HSE06 on r²SCAN+rVV10 geometries gives the 180° DW on (100) in o-HfO₂ (Pca21) (with the tetragonal pattern reversed and the polar layers in register) (remark: not checked against measurements) a wall energy of 317.5 mJ/m² and a wall-migration energy barrier for a single step of the entire wall, with O moving across the cation plane of 31.5 mJ/m².